Formula & Case & Functional & Remark & Result \\
\hline
reaction Al(C2H5)2(acac)* → Al(C2H5)(acac)* + C2H5* on Al/Cu-terminated θ-CuAl2(101) & acac: acetylacetonate & r2SCAN+rVV10//rev-vdW-DF2 & this method puts whole depositions too far uphill & Δ$_{r}$E for separately adsorbed species -0.67 eV \\
splitting of surface-bound N$_{2}$O into surface-bound NO and one N adatom on Mo(110) with C6H5C2H5 preadsorbed at an areal density of 1.7 nm⁻² & 1.75 nm² cell, PhEt: ethylbenzene & rev-vdW-DF2 & not checked against measurements; it may split as it lands; the search may have missed a lower arrangement of the layer & Δ$_{r}$E for separately adsorbed species -2.14 eV \\
the reaction Al(iPr-amd)* → Al* + iPr-amd* on Al-terminated Ni2Al3(10-11) & iPr-amd: N,N'-diisopropylacetamidinate & optB88-vdW//rev-vdW-DF2 & this method puts whole depositions too far uphill & Δ$_{r}$E for separately adsorbed species -0.61 eV \\
the reaction Al(CH3)3* + RhCl(CO)2* → Al(CH3)3Cl* + Rh(CO)2* on Rh(100) & - & r2SCAN+rVV10//rev-vdW-DF2 & this method puts whole depositions too far uphill & Δ$_{r}$E for separately adsorbed species 1.23 eV \\
Si(110) with a single hydrogen atom chemisorbed on each first-layer silicon atom & etch step (*Si)(*SiH)2SiF + F(g) → (*SiH)2SiF2 + *Si• (F• breaking the Si-Si back bond), 1.25 nm² slab model & r2SCAN+rVV10 & not checked against measurements & energy of the product state with respect to the non-interacting reactants -3.67 eV \\
dissociation of adsorbed N$_{2}$H$_{4}$ into 2 adsorbed NH$_{2}$ on Ir(111) at an acac precoverage of 3.1 nm⁻² & 1.61 nm² cell, acac: acetylacetonate & RPBE//rev-vdW-DF2 & not checked against measurements; the layer rearranges into a higher form than its reference, and a lower one may exist; the layer rearranges into a lower form than its reference; the layer has a lower arrangement that the search missed; the search may have missed a lower arrangement of the layer & Δ$_{r}$E for separately adsorbed species -0.05 eV \\
the reaction Al(CH2CHCH2)(C2H5)* → Al(C2H5)* + CH2CHCH2* on Al-terminated NiAl(100) & - & optB88-vdW//rev-vdW-DF2 & this method puts whole depositions too far uphill & Δ$_{r}$E for separately adsorbed species -0.79 eV \\
Ta(CH$_{3}$OH)(CH$_{3}$O)$_{3}$(NH$_{2}$)* → Ta(CH$_{3}$O)$_{3}$(NH$_{2}$)* + CH$_{3}$OH* on the N-terminated ε-TaN(10$\bar{1}$1) surface & - & r2SCAN+rVV10//rev-vdW-DF2 & this method puts whole depositions too far uphill & Δ$_{r}$E for separately adsorbed species -0.90 eV \\